Calculations on an N vacancy near the interface of Si3N4 on the polar faces of Al0.25Ga0.75N (3.7 Å into the amorphous Si3N4 from interface 2, the N face, (000-1), of Al0.25Ga0.75N against Si3N4, at a site bonded to 3 Si) with r2SCAN (remark: one site in one model; includes a wider rearrangement of the stack; the carrier is trapped on other atoms nearby; not converged with the cell's size; the same calculation in HSE06 missed its lab check) yield a thermodynamic charge transition level ε(0/-1) referenced to the Al₀.₂₅Ga₀.₇₅N valence band maximum of 1.48 eV. Calculations on a near-interface Ga dangling bond with three N back-bonds at Al₂O₃/Al₀.₂₅Ga₀.₇₅N(0001) (0.8 Å inside Al₀.₂₅Ga₀.₇₅N from interface 1, Al₂O₃/Al₀.₂₅Ga₀.₇₅N on the (0001) Ga face) with r2SCAN (remark: one site in one model; the same calculation in HSE06 failed its lab check on Si and SiC) yield a thermodynamic charge transition level ε(+1/0) referenced to the Al₀.₂₅Ga₀.₇₅N valence band maximum of 2.31 eV and a thermodynamic charge transition level ε(0/-1) referenced to the Al₀.₂₅Ga₀.₇₅N valence band maximum of 2.82 eV.